DFT results

ZrTaFe7 (Cm) | SCAN+rVV10 (remark: doubtful: it includes the strain energy of another functional's geometry) | energy of formation: -0.09 eV per atom
K₃In₂Br₅ (I4/mmm) | rSCAN (remark: doubtful: it includes the strain energy of another functional's geometry) | energy of formation: -1.55 eV per atom
CuZr (Pm-3m) | PET-OMat-S (machine-learned potential) | energy of formation: -0.12 eV per atom
MgPt₆Ga (P4/mmm) | DFT (PBEsol) | energy of formation: -0.51 eV per atom
Ga5NPAs3 (Imm2) | DFT (r2SCAN) | energy of formation: -0.34 eV per atom
TiTaCr4 (F-43m) | rev-vdW-DF2 (remark: doubtful: it includes the strain energy of another functional's geometry) | energy of formation: -0.13 eV per atom
Np₂Se₅ (P4₂/nmc) | DFT (PBEsol) | energy of formation: -0.89 eV per atom
Rb₂LiMnH₆ (P3̄m1) | DFT-LDA | energy of formation: -0.30 eV per atom